Simulation summary

formula, symmetry, method, modulus of rigidity (G) [GPa], modulus of elasticity [GPa], Poisson ratio, D_calc [g/cm³], bulk modulus [GPa], Ranganathan–Ostoja-Starzewski anisotropy index
Pd₅ScGe, P4/mmm, r2SCAN, 65.5, 173, 0.32, 9.68, 161, 0.30